Computed values

[PBEsol ΔSCF on r²SCAN+rVV10 geometries] clean (110) surface of tungsten, N atom (in C12H30MoN4; bonded to C and Mo, and to W of the surface; one of 2 alike) of reacted Mo(NtBu)2(NMe2)2 (split into C10H24MoN3 (on W) and C2H6N (on W)), areal coverage of 0.67 per square nanometer (remark: not checked against measurements; other products may be lower): core-level N 1s binding-energy shift (relative to N bonded to C and Mo in gaseous Mo(NtBu)2(NMe2)2, after adding the adsorbate-free surface's work function) = -0.20 eV
[PBEsol ΔSCF on r²SCAN+rVV10 geometries] clean (111) surface of copper, N atom (bonded to 2 C and Si; one of 3 alike) of intact adsorbed SiH(NMe2)3, areal coverage of 1.14 per square nanometer (remark: not checked against measurements; the hole is probably overscreened in this small cell): ΔBE(N 1s) vs. N bonded to 2 C and Si in SiH(NMe2)3(g) (adsorbate-free surface work function added) = -0.04 eV
[PBEsol ΔSCF on r²SCAN+rVV10 geometries] clean TiN(100), N atom (in C9H17N2Zr; bonded to 2 C and Zr, and to Ti of the surface; one of 2 alike) of the adsorbed product of the step ZrCp(NMe2)3 → Zr(C5H5)(NMe2)2* + NMe2*, areal coverage of 0.86 per square nanometer (remark: not checked against measurements; the program warned about the relaxation's electronic state; the product may have lower forms): core-level N 1s binding-energy shift (relative to N bonded to 2 C and Zr in gaseous ZrCp(NMe2)3, a mean over 3 such atoms, after adding the adsorbate-free surface's work function) = -1.02 eV
[RPBE ΔSCF on r²SCAN+rVV10 geometries] clean (111) surface of aluminum, N atom (in C6H18N3Sn; bonded to 2 C and Sn, and to Al of the surface; one of 2 alike) of reacted Sn(NMe2)4 (split into C6H18N3Sn (on Al) and C2H6N (on Al)), areal coverage of 0.91 per square nanometer (remark: not checked against measurements; other products may be lower): Fermi-referenced nitrogen 1s binding energy plus the adsorbate-free surface's work function, minus the 1s binding energy of nitrogen bonded to 2 C and Sn in gaseous Sn(NMe2)4 = -1.26 eV
[r²SCAN ΔSCF on r²SCAN+rVV10 geometries] hydroxylated α-cristobalite SiO2(101) (single silanols, 4.9 OH/nm²), N atom (in a molecule with no bond to the surface; bonded to 2 H and C; accepting an H bond from O, donating an H bond to O) of intact adsorbed tBuNH2, areal coverage of 0.61 per square nanometer (remark: not checked against measurements): core-level N 1s binding-energy shift (relative to N bonded to 2 H and C in gaseous tBuNH2) = 0.48 eV, initial-state part of the N 1s shift (relative to N bonded to 2 H and C in gaseous tBuNH2) = 1.43 eV, final-state (screening) part of the N 1s shift (relative to N bonded to 2 H and C in gaseous tBuNH2) = -0.95 eV
[RPBE ΔSCF on r²SCAN+rVV10 geometries] clean (0001) surface of ruthenium, N atom (bonded to 2 C and Mo, and to Ru of the surface) of intact adsorbed Mo(NtBu)2(NMe2)2, areal coverage of 0.63 per square nanometer (remark: not checked against measurements; partly dissociated, with a bond stretched by over 18%): core-level N 1s binding-energy shift (relative to N bonded to 2 C and Mo in gaseous Mo(NtBu)2(NMe2)2, after adding the adsorbate-free surface's work function) = -0.20 eV
[r²SCAN ΔSCF on r²SCAN+rVV10 geometries] HfO2 (amorphous, 6.7 surface OH per nm²), N atom (in a molecule with no bond to the surface; bonded to H and 2 Si; accepting an H bond from O, donating an H bond to O) of intact adsorbed SiMe3(NHSiMe3), areal coverage of 0.84 per square nanometer (remark: not checked against measurements; one small patch, and a learned potential made the glass): shift in N 1s binding energy relative to N bonded to H and 2 Si in SiMe3(NHSiMe3) gas = -0.52 eV, initial-state part of the N 1s shift (relative to N bonded to H and 2 Si in gaseous SiMe3(NHSiMe3)) = 0.56 eV, final-state (screening) part of the N 1s shift (relative to N bonded to H and 2 Si in gaseous SiMe3(NHSiMe3)) = -1.08 eV
[HSE06 ΔSCF on r²SCAN geometries] cubic boron nitride, Si–vacancy defect pair (Si(B)–V(B)), charge -2, atom: N with 2 B at 1.46 Å and 1 Si at 1.61 Å, 1.6 Å from the defect (remark: such values missed their lab check): N 1s core-level shift (CLS) referenced to the ideal bulk crystal = -3.18 eV
[r²SCAN ΔSCF on r²SCAN+rVV10 geometries] AlN(0001), with three F for every four top Al atoms, N atom (bonded to 2 H and C, and to Al of the surface; donating 2 H bonds to F) of intact adsorbed aniline, coverage 1.00 per nm² (remark: not checked against measurements; the slab has an unscreened polarization field; a bond of the surface opens): N 1s BE shift (ref. N bonded to 2 H and C in PhNH2 gas) = 1.71 eV, initial-state part of the N 1s shift (relative to N bonded to 2 H and C in gaseous aniline) = 3.09 eV, final-state (screening) part of the N 1s shift (relative to N bonded to 2 H and C in gaseous aniline) = -1.38 eV
[HSE06 ΔSCF on r²SCAN geometries] wurtzite gallium nitride (P63mc), Ir interstitial, charge +3, atom: N with 4 Ga at 2.00 to 2.07 Å and 1 Ir at 2.22 Å, 2.2 Å from the defect (remark: such values missed their lab check): N 1s core-level shift (CLS) referenced to the ideal bulk crystal = 1.89 eV
[HSE06 ΔSCF on r²SCAN+rVV10 geometries] InGaZnO4 (amorphous, 6.9 surface OH per nm²), N atom (in C12H33HfN4; bonded to 2 C and Hf; one of 2 alike) of reacted Hf(NEtMe)4 (turned into C12H33HfN4 (with H from the slab, on Ga and O)), areal coverage of 0.43 per square nanometer (remark: not checked against measurements; one small patch, and a learned potential made the glass; the surface is metastable, as it has a lower form; other products may be lower): change in N 1s binding energy from its value for N bonded to 2 C and one Hf in tetrakis(ethylmethylamido)hafnium(IV) vapour = -0.73 eV
[PBEsol ΔSCF on HSE06 geometries] Si3N4 on the polar planes of GaN, N atom (bonded to 1 N at 1.61 Å and 3 Si at 1.74 to 1.99 Å; 1.6 Å from the defect's centre; 4.7 Å into the amorphous Si3N4 from the interface at the Ga face (0001) of GaN) at an N dangling bond (backed by two Si) (charge +1; 3.6 Å into the amorphous Si3N4 from the interface at the Ga face (0001) of GaN) in a stack (remark: atoms' shifts narrowly missed their lab check; one small model of the interface): defect-induced shift in the N 1s binding energy of the same atom = 2.57 eV, initial-state contribution to the N 1s core-level shift relative to the same atom without the defect = 3.14 eV, screening part of the defect-induced N 1s core-level shift (same atom, with vs. without the defect) = -0.57 eV